{"compound": "reaction Mo(N(CH3)2)2* → Mo(CH3NCH2)(N(CH3)2)* + H* on Mo(321)", "method": "harmonic transition-state theory on rev-vdW-DF2", "remark": "this method missed its lab check on barriers", "log₁₀ of the forward rate constant kf (s⁻¹) at 200 °C": 8.0, "log₁₀ of the forward rate constant kf (s⁻¹) at 300 °C": 8.8, "log₁₀ of the forward rate constant kf (s⁻¹) at 400 °C": 9.4, "log10 kb (s⁻¹ per site, unit coverages) at 300 °C": 0.5}
{"compound": "splitting of CH3C(O)CHCCH2* into CH3C(CH)O* and CH2C* on the NiSi2(111) surface with silicon as the outermost layer", "method": "harmonic transition-state theory on r2SCAN+rVV10//rev-vdW-DF2", "remark": "the same calculation in rev-vdW-DF2 missed its lab check on barriers", "log₁₀ of the forward rate constant kf (s⁻¹) at 200 °C": -2.6, "log₁₀ of the forward rate constant kf (s⁻¹) at 300 °C": 0.2, "log₁₀ of the forward rate constant kf (s⁻¹) at 400 °C": 2.1, "log10 kb (s⁻¹ per site, unit coverages) at 300 °C": 6.3, "base-10 logarithm of the reactive sticking coefficient at 300 °C": 0.0}
{"compound": "AlH2(hfac)* dissociation to AlH2* + hfac* on the (0001) face of ruthenium", "system": "hfac: hexafluoroacetylacetonate", "method": "harmonic transition-state theory on RPBE//rev-vdW-DF2", "log₁₀ of the forward rate constant kf (s⁻¹) at 200 °C": 1.0, "log₁₀ of the forward rate constant kf (s⁻¹) at 300 °C": 3.1, "log₁₀ of the forward rate constant kf (s⁻¹) at 400 °C": 4.6, "log10 kb (s⁻¹ per site, unit coverages) at 300 °C": 9.6, "base-10 logarithm of the reactive sticking coefficient at 300 °C": -4.6}
{"compound": "reaction W((CH3)3CN)2(N(CH3)2)2* + O* → W(CH3C(CH2)(CH3)N)((CH3)3CN)(N(CH3)2)2* + OH* on W(110)", "method": "harmonic transition-state theory on optB88-vdW//rev-vdW-DF2", "remark": "the same calculation in rev-vdW-DF2 missed its lab check on barriers", "log10 of the forward rate constant in s⁻¹ at 200 °C, per site at unit coverages": -2.9, "log10 of the forward rate constant in s⁻¹ at 300 °C, per site at unit coverages": -0.2, "log10 of the forward rate constant in s⁻¹ at 400 °C, per site at unit coverages": 1.7, "log10 kb (s⁻¹ per site, unit coverages) at 300 °C": 5.9}